Calculated properties

compound	case	method	remark	result
the aqueous cleavage of the Si-Ge bond of Si(GeH3)(OH)2-GeH3 (a cluster model of SiGe) by water	2 further explicit waters, in pure water, associative path	PBE0-D3(BJ)/SMD//B3LYP-D4	this method missed its lab check	Gibbs energy of the reactant complex relative to the separated reactants (25 °C) 4.6 kJ/mol; Gibbs energy of the first transition state relative to the separated reactants (Si-O forms, 25 °C) 57.1 kJ/mol; Gibbs energy of the first intermediate relative to the separated reactants (adduct, 25 °C) 53.6 kJ/mol; Gibbs energy of the second transition state relative to the separated reactants (Si-Ge breaks, 25 °C) 73.8 kJ/mol; Gibbs energy of the second intermediate relative to the separated reactants (with the bond broken and a new group on the center, 25 °C) 68.5 kJ/mol; Gibbs energy of the third transition state relative to the separated reactants (H transfer, 25 °C) 73.1 kJ/mol
aqueous SiF3-OSi(OH)3 + HF2⁻ reaction (Si–O cleavage, SiO2 cluster model)	microsolvated with 1 extra H2O, 1 mol·L⁻¹ etchant, associative (via adduct)	DLPNO-CCSD(T)/CBS//B3LYP-D4 plus ωB97M-V/SMD solvation	this method missed its lab check; with so few waters the separated reactants lie too high, so the etchant seems too reactive	Gibbs energy of the reactant complex relative to the separated reactants (25 °C) 6.6 kJ/mol; Gibbs energy of the first transition state relative to the separated reactants (Si-F forms, 25 °C) 10.8 kJ/mol; Gibbs energy of the first intermediate relative to the separated reactants (adduct, 25 °C) -26.6 kJ/mol; Gibbs energy of the second transition state relative to the separated reactants (Si-F forms and H transfer, 25 °C) 2.7 kJ/mol; Gibbs energy of the second intermediate relative to the separated reactants (adduct, 25 °C) -0.7 kJ/mol; Gibbs energy of the third transition state relative to the separated reactants (H transfer, 25 °C) 14.7 kJ/mol